Computed values

ordered CrTi₂Ta₀.₅Nb₀.₅N₄ (space group C2/m) / r²SCAN / atomic volume 9.7 Å³ per atom